First-principles data

Formula & Symmetry & Theory & Average volume per atom [Å^3/atom] \\
\hline
LaAuS2 & Pnnm & PET-OMat-S (machine-learned potential) & 26.0 \\